Calculated properties

DFT-r2SCAN predicts that cubic TiRu₂Te (No. 225) has a computed band gap of 0.0 eV.
the Bethe-Salpeter equation (on r²SCAN's bands) gives rhombohedral NaMgScTeSe₂ (No. 166) a binding energy of the lowest singlet exciton by the Bethe-Salpeter equation of 0.167 eV, a height of the lowest singlet exciton above the lowest triplet of 0.000 meV and a separation of the lowest singlet from the first that isn't dark of 167 meV.
DFT-r2SCAN gives cubic HfTa₂Nb (No. 216) a volume of 19 Å³/atom.
DFT-r2SCAN gives orthorhombic La₂BeO₄(011) (No. 62) an ionization energy of 5.1 eV.
DFT-HSE06 gives rhombohedral AgAuPa₂N₄ (No. 166) a computed band gap of 2.8 eV.
DFT-r2SCAN gives triclinic Cs₂MgTiMo₄O₁₆(101̄) (No. 2) (remark: may be polar) a surface energy of 0.3 J/m2.
DFT-r2SCAN gives tetragonal Cs₄Na₄Sb (No. 87) a largest atomic moment of 0.12 μB, a magnetisation of 0.00 T and a size of the spin polarisation at Fermi level of 0.00 %.
Boltzmann equation in r²SCAN predicts that orthorhombic TlPbTa₃TeO₁₀F₂ (No. 19) has a share of the lattice thermal conductivity that is tunnelling between modes in r2SCAN at 300 K of 80 %, a ratio of the best direction's lattice thermal conductivity to the worst's at 300 K by the Boltzmann equation in r2SCAN of 1.15, a lattice thermal conductivity in its worst direction at 300 K by the Boltzmann equation in r2SCAN of 0.65 W/(m K), a mean width of the phonons, as a share of their frequency, in r2SCAN at 300 K of 5.8 % and a mean lattice thermal conductivity at 300 K by the Boltzmann equation in r2SCAN of 0.69 W/(m K).
r²SCAN+rVV10 predicts that cubic LiNbIrGa (No. 216) has a density of 10.54 g/cm³, an energy above competing phases of -94 meV/atom and a cohesive energy of 5.41 eV/atom.
Boltzmann equation in r²SCAN+rVV10 predicts that orthorhombic Cs₂DyAg₃Te₄ (No. 62) (temperature: 300) has a mean width of the phonons, as a share of their frequency, in r2SCAN with dispersion forces at 300 K of 19.6 %.
DFT-r2SCAN predicts that NaZnAlS3 (Cc) has a density of 2.67 g/cm³, an energy above competing phases of 29 meV/atom and a cohesive energy of 3.75 eV/atom.
r²SCAN+rVV10 gives monoclinic KGaTe₂ (No. 15) an energy of formation of -0.8 eV/atom.